First-principles data

| Crystal | Space group | Method | States at the Fermi level [per eV per atom] |
|---|---|---|---|
| SrLa₃Au₂ | Pmc2₁ | r2SCAN meta-GGA | 1.09 |
| Cr₅Rh | Cmmm | r2SCAN meta-GGA | 0.57 |
| La2Ag6Al3 | P-62m | r2SCAN meta-GGA | 0.42 |
| Ti₂Fe₃Si | P6₃/mmc | r2SCAN meta-GGA | 0.36 |
| Sr₂Ir₄GaSi₃ | P4̄m2 | r2SCAN meta-GGA | 0.38 |
| EuV₂O₂F₈ | P1̄ | r²SCAN+rVV10 | 0.67 |
| Ba₂MgZn₃Ge₄ | P4̄m2 | r2SCAN meta-GGA | 0.26 |
| Pd₈BiSb₂ | P1̄ | r2SCAN meta-GGA | 0.29 |
| La₄RhIrAu₂ | P2/m | r2SCAN meta-GGA | 0.46 |
| Cs3NaU2S6 | C2/m | r²SCAN+rVV10 | 0.16 |
| Sr₂InBiAs | P2₁/m | r²SCAN+rVV10 | 0.19 |
| Ca₂Ir₂Si₂C | C2/m | r2SCAN meta-GGA | 0.50 |